WMo2VTe8 in P3m1 | rVV10 (remark: doubtful: the moment doesn't fit the electron count, so bands are partly filled on this k-mesh) | maximum spin magnetic moment on a single atom 1.024 μ_B
LaMn$_{6}$Sn$_{4}$Ge$_{2}$ in P6/mmm, No. 191 | r²SCAN (remark: doubtful) | elastic constant C$_{44}$ 45.33 GPa | isotropic Poisson ratio (VRH) 0.185 | polycrystalline longitudinal elastic wave velocity v$_{l}$ 3.998 km s⁻¹ | S-wave velocity of the polycrystalline material 2.486 km s⁻¹ | Θ$_{D}$ (elastic) 303.7 K
LaTaO$_{4}$(110) surface in Cmc2$_{1}$, No. 36, 11.4 Å thick | r²SCAN | IP 5.92 eV
Ni$_{3}$Sn$_{2}$ in R-3m, No. 166 | GGA-PBEsol | atomic volume 15.1 Å³ per atom
RbC$_{3}$O$_{3}$ in C2/m, No. 12, neutral C interstitial ($\mathrm{C_{i}}$), 28 atoms per supercell | r²SCAN | median optical transition energy 1.802 eV
AuGaBrI$_{3}$ in P1, No. 1, sheet, 2 ML | HSE06+D3(BJ) (remark: doubtful) | IP 7.03 eV
TaNbMoCr(110) surface in F-43m, No. 216, 6.6 Å thick | r²SCAN | magnetic moment per atom 0.57 μB per atom
RbInSeS in P2/m, No. 10 | AK13 | conduction-band effective mass 0.57 m_0
TlSe-type InGaSe$_{2}$, neutral In vacancy ($\mathrm{V_{In}}$), 32-site supercell, all Δμ = 0 relative to the elemental phases | SOGGA (remark: doubtful: it includes the strain energy of another functional's geometry) | formation energy E$_{f}$ 1.10 eV
NaLi3S4 in C222 | HSE | calculated bandgap 2.63 eV
SrGaAlSe4(101) surface in P4/nbm, 7.2-Å-thick slab | r²SCAN | EA 3.48 eV
Pb$_{7}$SnS$_{8}$ in P4/mmm, No. 123 | AM05 | calculated occupied-unoccupied gap 0.000 eV
CaHgI2 in R-3m, No. 166 | r²SCAN (remark: doubtful: it relaxed to a cell whose proportions differ from the given one's by over 8%) | conduction-band effective mass 0.92 m_0
Cd2ZnS2Se in Cm | GW (G₀W₀@r²SCAN) | calculated largest gap near E$_{F}$ 1.920 eV | calculated occupied-unoccupied gap 1.920 eV
Sc5Al3N8 in Pmmm | DFT-LDA (remark: doubtful: it includes the strain energy of another functional's geometry) | formation energy per atom -1.98 eV/atom
Ga2AlPAs2 in C2, Pb substituting for Ga (next to 3 As and 1 P), 1 in 12 | GGA-PBEsol | substitution energy E$_{sub}$ 1.88 eV
ZrAuCu in I4mm | r²SCAN | unit-cell parameter a 3.437 Å | c 8.675 Å | D$_{calc}$ 11.40 g/cc | average nearest-neighbor distance ⟨d$_{NN}$⟩ 2.775 Å | shortest interatomic contact 2.767 Å
AcCuTeO6 in P312 | GGA-PBEsol | magnetic moment per atom 0.22 μB per atom
Mn$_{6}$Co$_{5}$Ni(001) surface in Immm, No. 71, 6.0 Å thick | r²SCAN | magnetic moment per atom 2.71 μB per atom
ZnS in P3m1, Ca substituting for Zn (site 1 of 8), 1 in 24 | HSE | calculated largest gap near E$_{F}$ 3.305 eV | calculated occupied-unoccupied gap 3.305 eV; vs experimental value: undoped ZnS (sphalerite, F-43m): band gap 3.6 eV (at Γ)
YHfCo$_{4}$ in F-43m, No. 216, La dopant on an Y site ($\mathrm{La_{Y}}$), 1 out of 4 | r²SCAN (remark: doubtful: two programs disagree under PBEsol) | density of electronic states g(E) within roughly 0.4 eV on either side of the Fermi level 0.763 states/eV per atom | net magnetic moment of the simulation cell (spin only) 14.48 μ_B | maximum spin magnetic moment on a single atom 1.270 μ_B
rutile MgF$_{2}$(001) surface in P4$_{2}$/mnm, No. 136, 13.8 Å thick | HSE | EA 1.29 eV
TiNbWAl(110) surface in P4mm, No. 99, 6.9 Å thick | PET-OMat-S (machine-learned potential) | E$_{surf}$ 2.22 J/m2
Y$_{3}$Zn$_{2}$Si$_{4}$(110) surface in C2/m, No. 12, 11.3 Å thick | r²SCAN | E$_{surf}$ 1.32 J/m2
Pt$_{2}$Pd$_{3}$ in I4/mmm, No. 139 | r²SCAN | density of electronic states g(E) within roughly 0.4 eV on either side of the Fermi level 1.597 states/eV per atom
NbPdZn$_{2}$, (110) film, ≈8-Å-thick layer, indices in the ordered crystal's lattice basis | OFR2 | WF 4.35 eV
Ti$_{2}$FeRh$_{2}$CuAl$_{2}$ in P-4m2, No. 115, neutral antisite Ti on the Rh sublattice ($\mathrm{Ti_{Rh}}$) (site 1 of 2), 32 atoms per supercell | GGA-PBEsol | density of electronic states g(E) within roughly 0.4 eV on either side of the Fermi level 0.593 states/eV per atom | spin polarisation near the Fermi level -1.28 % | net magnetic moment of the simulation cell (spin only) 2.463 μ_B | maximum spin magnetic moment on a single atom 0.993 μ_B
CeRh2Ge2 in I4/mmm | SevenNet-0 (machine-learned potential) | atomic volume 18.3 Å³ per atom
Sr$_{2}$Pd$_{4}$ZnSi$_{3}$ in P-4m2, No. 115, Bi dopant on a Si site ($\mathrm{Bi_{Si}}$) (4-fold site), 1 out of 12 | rev-vdW-DF2 | density of electronic states g(E) within roughly 0.4 eV on either side of the Fermi level 0.498 states/eV per atom
Ca$_{3}$FeN$_{3}$ in Cmcm, No. 63 | GGA-PBEsol | density of electronic states g(E) within roughly 0.4 eV on either side of the Fermi level 0.459 states/eV per atom | spin polarisation near the Fermi level 0.04 % | maximum spin magnetic moment on a single atom 1.472 μ_B
Sc3Fe4Ge2Si2 in Immm, neutral Sc-on-Ge antisite, 33-atom cell | HSE (remark: not the ground state) | density of electronic states g(E) within roughly 0.4 eV on either side of the Fermi level 0.387 states/eV per atom | spin polarisation near the Fermi level -17.14 % | net magnetic moment of the simulation cell (spin only) 27.87 μ_B | maximum spin magnetic moment on a single atom 2.913 μ_B
Ba$_{3}$SiO$_{5}$ in I4/mcm, No. 140, Bi dopant on a Ba site ($\mathrm{Bi_{Ba}}$) (10-fold site), 1 out of 12 | GGA-PBEsol | net magnetic moment of the simulation cell (spin only) 1 μ_B